Calculated properties

## α-cristobalite SiO₂(101) with a single-silanol density of 4.9 nm⁻², reaction O-W(NtBu)2(NMe2)* + H → O-W(NtBu)2* + HNMe2 (ligand's removal by a hydrogen atom; following O-H* + W(NtBu)2(NMe2)2 → O-W(NtBu)2(NMe2)* + HNMe2; the grafted W is bonded to one O of the surface), 1.63 nm² surface cell
r²SCAN+rVV10 results
remark: not checked against measurements
TS energy relative to isolated reactants: -0.47 eV
reverse barrier height measured from the adsorbed product state: 1.27 eV
effective activation barrier E_eff (maximum height of any state above any preceding state, desorption included): 1.49 eV

## amorphous phase of La₂Si₂O₇, reaction Si-O + H2S → Si-SH + H-O of one molecule with one Si-O bond, a single typical 1.66 Å bond between the attacked Si (bound to 4 O) and the leaving O (bound to 2 Si, bond angle 118°)
PBE0-D3(BJ) on r²SCAN+rVV10 geometries results
remark: barely checked against measurements; a learned potential made the glass; other bonds change too; probably about 0.2 eV too low, to judge by coupled cluster on molecules; the search is unsure in glasses with a metal; the highest of 2 saddles; a higher saddle may lie on the way
E(TS) − E(free molecule) − E(empty glass): 2.20 eV

## amorphous phase of Zr₂Al₂O₇, reaction Zr-O + H2 → Zr-H + H-O of one molecule with one Zr-O bond, averaged over 3 representative bonds
PBE0-D3(BJ) on r²SCAN+rVV10 geometries results
remark: barely checked against measurements; a learned potential made the glass; probably about 0.2 eV too low, to judge by coupled cluster on molecules; the search is unsure in glasses with a metal; at some sites the attacked bond doesn't fully break; at some sites a higher saddle may lie on the way
E(TS) − E(free molecule) − E(empty glass): 2.21 eV

## BPSG oxide with atomic ratios B/Si = 3/14 and P/Si = 2/14 (simulation cell Si₂₈B₆P₄O₇₅), reaction P=O + HCl → P(Cl)-OH of one molecule with one P=O bond, at a 1.45 Å P=O bond chosen for low transition-state and product energies, attacked P: 4 O, double-bond O: 1 P
rev-vdW-DF2 on r²SCAN+rVV10 geometries results
remark: barely checked against measurements; the glass is a bond-switching model; probably about 0.2 eV too low, to judge by coupled cluster on molecules
E(TS) − E(free molecule) − E(empty glass): 0.55 eV
ΔE‡ relative to the molecule's lowest minimum beside the bond: 1.05 eV

## amorphous phase of As₂Se₃, reaction As-Se + NH3 → As-NH2 + H-Se of one molecule with one As-Se bond, averaged over 3 representative bonds
r²SCAN+rVV10 results
remark: barely checked against measurements; a learned potential made the glass; probably about 0.2 eV too low, to judge by coupled cluster on molecules; at some sites the attacked bond doesn't fully break; a higher saddle may lie on the way; at some sites a higher saddle may lie on the way
E(TS) − E(free molecule) − E(empty glass): 1.37 eV

## amorphous phase of SnO₂, reaction Sn-O + NH3 → Sn-NH2 + H-O of one molecule with one Sn-O bond, for one 2.12 Å bond chosen as representative, with 6 O around the Sn under attack and 4 Sn around the leaving O, at 95°, 100° and 117° to the bond
rev-vdW-DF2 on r²SCAN+rVV10 geometries results
remark: barely checked against measurements; a learned potential made the glass; other bonds change too; probably about 0.2 eV too low, to judge by coupled cluster on molecules; the search is unsure in glasses with a metal
E(TS) − E(free molecule) − E(empty glass): 2.89 eV

## amorphous phase of ZrO₂, reaction Zr-O + H2S → Zr-SH + H-O of one molecule with one Zr-O bond, attack on Zr bonded to 7 O, cleaving one typical 2.18 Å bond to O that links 3 Zr, at 102° and 103° to that bond
rev-vdW-DF2 on r²SCAN+rVV10 geometries results
remark: barely checked against measurements; a learned potential made the glass; other bonds change too; probably about 0.2 eV too low, to judge by coupled cluster on molecules; the search is unsure in glasses with a metal; the attacked bond doesn't fully break; a higher saddle may lie on the way
E(TS) − E(free molecule) − E(empty glass): 3.98 eV
ΔE‡ relative to the molecule's lowest minimum beside the bond: 0.54 eV

## amorphous Si₂N₂O surface with 1.7 NH₂/nm², 3.4 OH/nm² and 3.4 NH/nm², etch step (*NH)2(*O)Si(OH) + HF(g) + NH3(g) → (*NH)2SiF(OH) + *OH + NH3(g) (HF breaking the Si-O back bond, with NH3 as the proton's relay), Si center, neighbors before reaction O (1.62 Å), O (1.66 Å), N (1.70 Å) and N (1.73 Å), scission of the 1.66 Å bond, 1.18 nm² cell
rev-vdW-DF2//r²SCAN+rVV10 results
remark: r2SCAN+rVV10 missed its lab check on barriers; a higher saddle may lie on the way; its edge-sharing tetrahedra may be unusually reactive; one patch of a glass that a learned potential made; one site of one small amorphous model; the surface is metastable, as it has a lower form
TS energy relative to isolated reactants: -0.38 eV
activation energy of the reverse reaction starting from the adsorbed products: 0.92 eV